Simulation summary

Q: What does DFT (PBEsol) give for Mg3SeTe2 (space group Imm2) (+3% strain along [100], no Poisson relaxation) (remark: without LO-TO splitting)?
A: The highest phonon wavenumber at q = 0 (without LO–TO splitting) is 270 cm⁻¹.

Q: What does PET-OMAD-S (machine-learned potential) give for K2Bi4S7 (space group C2/c) (remark: without LO-TO splitting)?
A: The highest phonon wavenumber at q = 0 (without LO–TO splitting) is 311 cm⁻¹.